- H interstitial defect in a low-density amorphous InGaZnO$_4$ network (5.53 g cm⁻³), Zn–H–Zn bridge in charge state -1, bonds of 1.65 and 1.74 Å, min. H···O separation 2.91 Å: r2SCAN meta-GGA (remark: a learned potential made the glass; this method's wavenumbers just missed their lab check) highest-frequency H vibrational mode (harmonic) 1638 1/cm, H Bader charge -0.43 e